Computed values

r2SCAN+D3(BJ) predicts that a neutral sulfur-on-titanium antisite defect (site 2 of 2) in trigonal Ti₄ZrS₁₀ [P3̄m1] (supercell size: 45 atoms) has a mean outward shift of the defect site's first shell of neighbours of 0.010 Å and a largest shift of a host atom of 0.252 Å.
r²SCAN gives the neutral silicon vacancy in tetragonal NiFeCaSi₂ [I4̄m2] (supercell size: 45 atoms) a mean outward shift of the defect site's first shell of neighbours of -0.146 Å and a largest shift of a host atom of 0.372 Å.
r²SCAN predicts that the neutral oxygen vacancy (site 1 of 3) in monoclinic SnMn₄O₈ [C2/m] (supercell size: 26 atoms) (remark: not the ground state) has a mean outward shift of the defect site's first shell of neighbours of -0.087 Å and a largest shift of a host atom of 0.291 Å.
GGA-PBEsol gives a neutral Pt-on-La antisite in La2Pt4AuSn3 [P-4m2] (30-atom cell) a mean outward shift of the defect site's first shell of neighbours of -0.009 Å and a largest shift of a host atom of 0.262 Å.
r²SCAN gives a neutral lithium-on-titanium antisite defect in cubic TiCu₃LiTe₄ [P4̄3m] (supercell size: 36 atoms) a mean outward shift of the defect site's first shell of neighbours of 0.019 Å and a largest shift of a host atom of 0.041 Å.
r²SCAN predicts that the neutral scandium vacancy (13-fold site) in trigonal Ga₃Sc₉O₂ [P3̄m1] (supercell size: 28 atoms) has a mean outward shift of the defect site's first shell of neighbours of -0.040 Å and a largest shift of a host atom of 0.332 Å.
r²SCAN predicts that the neutral rhodium vacancy (site 1 of 3) in rhombohedral Rh₉La₂Sr [R3̄m] (supercell size: 36 atoms) has a mean outward shift of the defect site's first shell of neighbours of 0.003 Å and a largest shift of a host atom of 0.054 Å.
GGA-PBEsol gives the neutral germanium vacancy (site 1 of 3) in monoclinic Ge₅Se₆ [C2/m] (supercell size: 33 atoms) a mean outward shift of the defect site's first shell of neighbours of -0.028 Å and a largest shift of a host atom of 0.220 Å.